Simulation summary

crystal	space group	method	correction by AFQMC to the cohesive energy [eV per atom]
SrCd2O3	Immm	AFQMC on cohesion (against r²SCAN)	-0.03
LiSi2N3	Cmc21	AFQMC on cohesion (against r²SCAN)	0.08
β-moly disilicide	P6222	AFQMC on cohesion (against r²SCAN)	0.50
TlCu3ZnS3	Pmm2	AFQMC on cohesion (against r²SCAN)	-0.01
elpasolite-type Rb2NaAlF6	-	AFQMC on cohesion (against r²SCAN)	0.03
YSc(BO3)2	R-3	AFQMC on cohesion (against r²SCAN)	-0.01
In2AlAsSe3	Cm	AFQMC on cohesion (against r²SCAN+rVV10)	-0.08
beta-NaFeO2-type magnesium tin nitride	-	AFQMC on cohesion (against r²SCAN)	0.06
MgTi(BO3)2	R-3	AFQMC on cohesion (against r²SCAN)	-0.10
BeAlAsTe	R3m	AFQMC on cohesion (against r²SCAN+rVV10)	-0.13
BeCN2	Pbcm	AFQMC on cohesion (against r²SCAN)	-0.10
NaScGaZr2N5	P3m1	AFQMC on cohesion (against r²SCAN)	0.10
rhombohedral BiAlO3	R3c	AFQMC on cohesion (against r²SCAN)	0.03
α-lithium aluminium oxide	R-3m	AFQMC on cohesion (against r²SCAN)	0.02
tetragonal yttrium orthoniobate	I41/a	AFQMC on cohesion (against r²SCAN)	0.09
NaLiBeS2	P3m1	AFQMC on cohesion (against r²SCAN+rVV10)	-0.07
NaLiS	Pnma	AFQMC on cohesion (against r²SCAN+rVV10)	0.00
RaZrO3	Pm-3m	AFQMC on cohesion (against r²SCAN)	0.08
Mg3SbN	Pm-3m	AFQMC on cohesion (against r²SCAN)	0.03
calcium silicon nitride (CaSiN2)	Cmce	AFQMC on cohesion (against r²SCAN)	-0.05
Cu4ZnS3	C2	AFQMC on cohesion (against r²SCAN)	-0.12
LiMoAsS	R3m	AFQMC on cohesion (against r²SCAN+rVV10)	0.19
RbSbO3	R-3	AFQMC on cohesion (against r²SCAN)	-0.01
MgBe6C2N2	R3m	AFQMC on cohesion (against r²SCAN)	-0.24
cubic gallium monoarsenide	-	AFQMC on cohesion (against r²SCAN)	0.08
ilmenite-type magnesium metagermanate	-	AFQMC on cohesion (against r²SCAN)	0.01
TlAg2AsS4	I-42m	AFQMC on cohesion (against r²SCAN)	0.10
zirconium titanate (ZrTiO4)	P2/c	AFQMC on cohesion (against r²SCAN)	-0.03
Ge2TeO6	P-31m	AFQMC on cohesion (against r²SCAN)	-0.01
Li4ZnBeO4	I-42m	AFQMC on cohesion (against r²SCAN)	0.00
Be2SiSe4	I-4	AFQMC on cohesion (against r²SCAN+rVV10)	-0.10
chalcopyrite-type CuPN2	-	AFQMC on cohesion (against r²SCAN)	0.01